Au2SbTe (space group R3m), 121Sb Mössbauer spectrum by r²SCAN → Sb isomer shift relative to InSb -3.09 mm/s, antimony nuclear quadrupole coupling e²Qq -1.73 mm/s, V_zz(Sb) 3.94 ×10²¹ V/m², EFG asymmetry parameter η at the Sb site 0.00
In₂Pd₃Sb (space group Cmcm), Sb-121 Mossbauer data by r²SCAN → Sb isomer shift relative to InSb 0.30 mm/s, antimony nuclear quadrupole coupling e²Qq 1.85 mm/s, V_zz(Sb) -4.21 ×10²¹ V/m², EFG asymmetry parameter η at the Sb site 0.51
Mo₂O₁₁Sb₂ (space group R-3m), Sb-121 Mossbauer data by r2SCAN+rVV10 → Sb isomer shift relative to InSb 10.19 mm/s, antimony nuclear quadrupole coupling e²Qq -1.75 mm/s, V_zz(Sb) 3.99 ×10²¹ V/m², EFG asymmetry parameter η at the Sb site 0.00
Cs2Mg2BiSb (space group P4mm), 121Sb Mössbauer spectrum by r2SCAN+rVV10 → Sb isomer shift relative to InSb 1.11 mm/s, antimony nuclear quadrupole coupling e²Qq 0.43 mm/s, V_zz(Sb) -0.98 ×10²¹ V/m², EFG asymmetry parameter η at the Sb site 0.00
Ru₂SbSc (space group Fm-3m), Sb-121 Mossbauer data by r²SCAN → Sb isomer shift relative to InSb 3.62 mm/s, antimony nuclear quadrupole coupling e²Qq 0.00 mm/s
Ge₃Rh₄SbSr₂ (space group P-4m2), Sb-121 Mossbauer data by r²SCAN → Sb isomer shift relative to InSb 1.49 mm/s, antimony nuclear quadrupole coupling e²Qq 8.10 mm/s, V_zz(Sb) -18.5 ×10²¹ V/m², EFG asymmetry parameter η at the Sb site 0.00
CaIrSb (space group Pnma), Sb-121 Mossbauer data by r²SCAN → Sb isomer shift relative to InSb 2.04 mm/s, antimony nuclear quadrupole coupling e²Qq -5.05 mm/s, V_zz(Sb) 11.5 ×10²¹ V/m², EFG asymmetry parameter η at the Sb site 0.00
HfPd₈Sb₂ (space group Immm), Sb-121 Mossbauer data by r²SCAN → Sb isomer shift relative to InSb 1.59 mm/s, antimony nuclear quadrupole coupling e²Qq -1.15 mm/s, V_zz(Sb) 2.63 ×10²¹ V/m², EFG asymmetry parameter η at the Sb site 0.79
Sc6SbO12 (space group R-3), 121Sb Mössbauer spectrum by r²SCAN → Sb isomer shift relative to InSb 8.35 mm/s, antimony nuclear quadrupole coupling e²Qq -2.57 mm/s, V_zz(Sb) 5.86 ×10²¹ V/m², EFG asymmetry parameter η at the Sb site 0.00
GeN₂SbTi₄ (space group P-6m2), Sb-121 Mossbauer data by r²SCAN → Sb isomer shift relative to InSb 0.19 mm/s, antimony nuclear quadrupole coupling e²Qq 9.36 mm/s, V_zz(Sb) -21.3 ×10²¹ V/m², EFG asymmetry parameter η at the Sb site 0.00
HgSbI3 (space group R-3), 121Sb Mössbauer spectrum by r2SCAN+rVV10 → Sb isomer shift relative to InSb -8.31 mm/s, antimony nuclear quadrupole coupling e²Qq -0.47 mm/s, V_zz(Sb) 1.06 ×10²¹ V/m², EFG asymmetry parameter η at the Sb site 0.00
CrRh₂Sb (space group I4/mmm), Sb-121 Mossbauer data by r²SCAN → Sb isomer shift relative to InSb 3.15 mm/s, antimony nuclear quadrupole coupling e²Qq 0.13 mm/s